O vacancy in the vicinity of the a-InGaZnO4/a-Al2O3 interface (0.6 Å deep in a-Al2O3 from interface 1, bonded to 3 Al, for EF at the valence band edge of a-InGaZnO4 and O2 molecules as the reservoir) was studied in HSE06 hybrid DFT (remark: one site in one model; not converged with the cell's size; a lower structure may be missing; not checked against measurements), where its E_form(q = +2) equals -2.17 eV.

nitrogen incorporated in place of oxygen in an amorphous oxide of In, Ga and Zn in the atomic ratio 1:1:2 (fourfold O site in the pristine host with Ga at 1.88 Å and Zn at 2.02, 2.07 and 2.08 Å, EF = EC, ½N2 and ½O2 as references) was studied in HISS (remark: a learned potential made the glass; not checked against measurements, and a related check on crystals missed; one site in one model; may include the glass's own relaxation), where its E_form, charge state +1 equals 6.85 eV.

interstitial oxygen in amorphous InGaZnO4 quenched at 270 K/ps (at a site where it rests at charge 0 as a peroxide ion, with O bonded to Ga at 1.84 Å, Zn at 2.01 Å, and O bonded to In at 2.13 Å, Fermi level at the conduction band minimum, against ½O2) was studied in HISS (remark: a learned potential made the glass; not checked against measurements, and a related check on crystals missed; a single hole may be bound too weakly; one site in one model; a lower form of another sort isn't counted), where its E_form, charge state -1 equals -0.19 eV.

BOC(CH3)(CHC(CH3)(O))/Ru(10-15) was studied in rev-vdW-DF2 (remark: this method missed its lab check), where its E_f (vs. BH3(g), H2O(g), CH4(g), H2(g)) equals 0.98 eV.

Within rev-vdW-DF2, SiHCl2 adsorbed on Si-terminated tetragonal MoSi2(112) precovered with 16.9 Si per nm² (1.24 nm² cell) (remark: this method missed its lab check on clean surfaces; the surface itself rearranges; the layer rearranges into a lower form than its reference; the layer has a lower arrangement that the search missed) is found to have an E_form (ref. HCl(g), SiH4(g), H2(g)) of -2.61 eV.

Within rev-vdW-DF2, Rh(cod)Cp adsorbed on Rh(111) precovered with 5.1 H per nm² (1.57 nm² cell, cod: 1,5-cyclooctadiene) (remark: this method missed its lab check on clean surfaces) is found to have a formation energy (against Rh(cod)Cp(g)) of -1.48 eV and an E_ads − E_ads(clean surface), positive if weaker of 0.06 eV.

Within RPBE//rev-vdW-DF2, COH adsorbed on Co/Si-terminated CoSi(100) (remark: the same calculation in rev-vdW-DF2 missed its lab check) is found to have an E_form (ref. CH4(g), H2O(g), H2(g)) of 2.68 eV.

Within HISS, interstitial H near the interface of HfO2/SiO2 on Si0.75Ge0.25(001) strained to Si (0.6 Å into the amorphous SiO2 from interface 4, the lower (001) face of Si0.75Ge0.25 against SiO2, bonded to 2 Si at charge +1, bonded to 1 Si at charge -1, Fermi level at the VBM of Si0.75Ge0.25, against H2 molecules) (remark: one site in one model; its depth differs with its charge; not checked against measurements) is found to have an E_form(q = +1) of 0.81 eV and an E_form(q = -1) of 2.12 eV.

Within r2SCAN meta-GGA, an interstitial O2 molecule in amorphous In-Ga-Zn oxide (In:Ga:Zn = 3:2:1) (at a site beside a void where it rests at charge 0 as a triplet O2 molecule, with O bonded to no metal, and O bonded to In at 2.58 Å, Fermi level at the conduction band minimum, against O2 gas) (remark: a learned potential made the glass; not checked against measurements, and a related check on crystals missed; without dispersion; one site in one model) is found to have an E_form, charge state 0 of 0.78 eV, an E_form, charge state -1 of 0.33 eV and an E_form, charge state -2 of 0.24 eV.

Within optB88-vdW//rev-vdW-DF2, Ti(CH3CH(CH2)O) adsorbed on Si/Ti-terminated C54-TiSi2(131) (axes a < b < c) (remark: the same calculation in rev-vdW-DF2 missed its lab check) is found to have a reaction energy to form it from solid titanium and gaseous CH4, H2O and H2 of 0.26 eV.

CCHCHCC adsorbed on Al-terminated RuAl(100) was studied in r2SCAN+rVV10//rev-vdW-DF2 (remark: the same calculation in rev-vdW-DF2 missed its lab check), where its reaction energy of formation from gaseous CH4 and gaseous H2 equals 8.63 eV.

Within RPBE//rev-vdW-DF2, Hf(CH3NCH2)(N(CH3)2) adsorbed on Hf/N-terminated HfN(100) (remark: the same calculation in rev-vdW-DF2 missed its lab check; the program warned about an electronic state) is found to have a reaction energy to form it from solid hafnium and gaseous CH4, NH3 and H2 of 3.89 eV.